Calculated properties

N interstitial at the 1/2⟨111⟩ screw dislocation in Mo in Im3̄m (dislocation with b = 1/2⟨111⟩ lying along ⟨111⟩, defect–image distance 8.1 Å along the line) was studied in PBEsol (remark: the same calculation in r2SCAN missed its lab check in other metals), where its binding energy to the dislocation (positive if they attract) equals 1.47 eV. Within HSE06 on r2SCAN geometries, substitutional Cu on the Ga site at the As-core 90° Shockley partial in GaAs (gallium arsenide) in F4̄3m (Burgers vector 1/6⟨112⟩, line along ⟨110⟩, glide plane (111), core structure: glide set, with the double-period reconstruction, one defect per 16.0 Å of line) (remark: the same calculation in r2SCAN missed its lab check in Si; includes the potential of a charged line, which depends on the cell) is found to have a binding energy to the dislocation (positive if they attract, charge -2) of 1.18 eV.